magnesium oxide (MgO) (Fm-3m), phosphorus incorporated on the oxygen sublattice, charge 0, spin 1/2, about D3d symmetry, nucleus: O with 6 Mg at 2.09 to 2.10 Å, 5.95 Å from the atom with the most spin, mean of 6 alike
functional: r2SCAN on HSE06 geometries
remark: in a test radical the isotropic part was over 25% off the all-electron value
isotropic hyperfine interaction with the oxygen-17 nucleus: -0.79 MHz
anisotropic ¹⁷O hyperfine coupling constant b (A∥ = a + 2b): -0.39 MHz